First-principles data

1. PtRu<sub>3</sub> (Pm-3m), keeping the Fe<sub>3</sub>Pt lattice: HSEsol lowest Γ-point phonon frequency excluding acoustic modes (imaginary reported as negative) 154.4 1/cm
2. Ba<sub>3</sub>InO (Pm-3m), +3% (001) biaxial strain, out-of-plane dimension fixed: BLYP (remark: doubtful) strain energy per atom 12.35 meV per atom
3. Au<sub>2</sub>PdZn (P4mm): PET-OMat-S (machine-learned potential) C<sub>44</sub> 45.21 GPa, ν<sub>VRH</sub> 0.404, longitudinal wave velocity of the polycrystalline aggregate 3.406 km/s, aggregate shear-wave velocity V<sub>S</sub> 1.365 km/s, Θ<sub>D</sub> (elastic) 181.6 K
4. GaIn<sub>3</sub>PSb<sub>3</sub> (Pm): PBEsol (remark: without LO-TO splitting) highest Γ-point phonon frequency 283 1/cm
5. CaO<sub>3</sub>Ta (P4/mbm): N12 bulk elastic modulus 182 GPa
6. Mg<sub>7</sub>S<sub>3</sub>SeTe<sub>3</sub> (R3m): PBEsol cell volume per atom 27.4 Å3/atom
7. NbMoSi4 (C2/m): MS1 cell volume per atom 14.0 Å3/atom
8. GaPtV (F-43m): r²SCAN C<sub>44</sub> 78.41 GPa, ν<sub>VRH</sub> 0.346, longitudinal wave velocity of the polycrystalline aggregate 4.939 km/s, aggregate shear-wave velocity V<sub>S</sub> 2.397 km/s, Θ<sub>D</sub> (elastic) 313.9 K
9. Ge<sub>2</sub>Ti<sub>2</sub>VZr (P-4m2): WC electronic DOS in a window of about ±0.4 eV centered on the Fermi energy 0.820 states/eV per atom
10. Al<sub>2</sub>Ba<sub>3</sub> (P-3m1): WC cell volume per atom 39.3 Å3/atom
11. BaO<sub>6</sub>SSe (R3): HSE06+D3 theoretical energy band gap 5.50 eV
12. Z phase (CrNTa), +0.75% biaxial strain parallel to (001): HSE06 theoretical energy band gap 0.00 eV
13. CaRu<sub>2</sub>Si<sub>2</sub>Y (P4mm): r²SCAN bulk resistivity × MFP, c direction 32.86 10⁻¹⁶ Ω m²
14. MoSi2-type AlAu<sub>2</sub>, +1% biaxial strain parallel to (110): r²SCAN theoretical energy band gap 0.00 eV; vs measured: unstrained AlAu2 (phase not stated): band gap 0 eV (metallic, no gap)
15. Mg<sub>2</sub>PbPtSr (I4mm): HSE06 theoretical energy band gap 0.00 eV
16. Ru2Ir2Co (Immm): PBEsol bulk elastic modulus 339 GPa
17. SnSi4C5 (I-4m2): r2SCAN0 theoretical energy band gap 2.83 eV
18. FeRe<sub>3</sub>ScTi (R3m): MACE-MPA-0 (machine-learned potential) arithmetic mean of the Voigt and Reuss shear moduli 84.95 GPa, modulus of elasticity (Hill average) 227.3 GPa, highest zone-center phonon frequency of the computed cell 302.9 1/cm, mixing energy relative to ScTiFe<sub>4</sub> and ScTiRe<sub>4</sub> in the F-43m structure 11.37 meV per atom, ν<sub>VRH</sub> 0.338, longitudinal wave velocity of the polycrystalline aggregate 5.357 km/s
19. SrZnSi (P63/mmc): r²SCAN a 4.271 Å, lattice parameter c 9.050 Å, volumetric mass density 4.206 g/cm3, average nearest-neighbor distance ⟨d<sub>NN</sub>⟩ 2.760 Å; vs measured: a = 4.3, c = 9.02 Å (Ni2In type, X-ray diffraction), density 4.13 g/cm³ (Ni2In type, direct density measurement)
20. Ga5P4Sb (R3m): PBEsol (remark: doubtful) c-axis κ<sub>lat</sub> at 300 K 11.49 W/mK
21. HgLi<sub>2</sub>MgN<sub>2</sub> (R3m): PET-OMat-S (machine-learned potential) arithmetic mean of the Voigt and Reuss shear moduli 48.40 GPa, modulus of elasticity (Hill average) 121.7 GPa, C<sub>11</sub> 143.1 GPa, C<sub>12</sub> 38.25 GPa, C<sub>13</sub> 68.27 GPa, C<sub>33</sub> 117.1 GPa
22. ordered CdS<sub>0.25</sub>Te<sub>0.75</sub> (Pmm2): r2SCAN+D3(BJ)-ATM directionally averaged hole effective mass (harmonic mean) 0.237 mₑ
23. Cu<sub>3</sub>S<sub>3</sub>TaTe (R3m): optB88-vdW cell volume per atom 22.5 Å3/atom
24. YHf2N3 (P-3m1), +2% uniaxial strain along [0001], other dimensions held: SevenNet-0 (machine-learned potential) (remark: without LO-TO splitting) highest Γ-point phonon frequency 405 1/cm